Calculated properties

[LDA] MnNiSe2 (space group P-4m2): density of states within about 0.4 eV of the Fermi level = 0.673 states/eV per atom
[r2SCAN+SOC] Hf2Ru2SiGe (space group P-6m2, #187), 1 + 1 superlattice: density of states within about 0.4 eV of the Fermi level = 0.603 states/eV per atom
[PBEsol] NbMo3 (space group P4/mmm, #123): density of states within about 0.4 eV of the Fermi level = 0.545 states/eV per atom
[r2SCAN] Hf2RuRh (space group P4/mmm, #123), 4 + 4 superlattice (remark: doubtful: the cells may differ in a second way, such as a distortion that only some of them made, so their differences needn't come from the stated change): density of states within about 0.4 eV of the Fermi level = 0.524 states/eV per atom
[r2SCAN+SOC] HfNb2 (space group Cmcm, #63): density of states within about 0.4 eV of the Fermi level = 1.274 states/eV per atom
[vdW-DF-C09] ordered YSn0.5Ge0.5 (space group Amm2, #38), 1 + 1 superlattice: density of states within about 0.4 eV of the Fermi level = 0.539 states/eV per atom
[r2SCAN] Zr4CoIr (space group I422, #97): density of states within about 0.4 eV of the Fermi level = 1.040 states/eV per atom
[PBEsol] TiNbC (space group P3m1), 3 + 3 superlattice: density of states within about 0.4 eV of the Fermi level = 0.757 states/eV per atom